According to r2SCAN+SOC, PaCsGeO5 (C2/c, #15) has a spin-orbit-induced spin splitting in the valence band of 0.00 meV, a valence-band spin-splitting strength αv of 0.00 eV Å, a spin splitting of the conduction band of 0.00 meV and a spin-splitting strength α in the conduction band of 0.00 eV Å.